Computed values

1. hexagonal Ge2Sb2Te5 (space group P-3m1), +2% uniaxial strain along [11-20], other dimensions held: rev-vdW-DF2 theoretical bandgap energy 0.25 eV [observed: unstrained Ge2Sb2Te5 (hexagonal, P-3m1): optical gap 0.5 eV]
2. PtPdAu2 (space group P2/m), +1.5% uniaxial strain along [100], other dimensions held: DFT (PBEsol) theoretical bandgap energy 0.00 eV
3. InF3 (space group R-3c): HSE06 hybrid DFT theoretical bandgap energy 6.39 eV [observed: band gap 8.2 eV]
4. Y2CdP2Br2 (space group R3m), -1.5% biaxial strain in the (0001) plane: HSE06 hybrid DFT theoretical bandgap energy 1.13 eV
5. YInGa2O6 (space group R3): DFT (PBEsol) theoretical bandgap energy 2.37 eV
6. ordered In0.625Al0.375N (space group C2/m), -0.5% biaxial strain in the (010) plane: HSE06@PBE theoretical bandgap energy 2.23 eV
7. NbV3Si3Ge (space group Pm), on the lattice of NbTi3Si3Ge: DFT (PBE) theoretical bandgap energy 0.00 eV
8. YScGaN3 (space group P3m1): GW (G₀W₀@PBE) theoretical bandgap energy 1.53 eV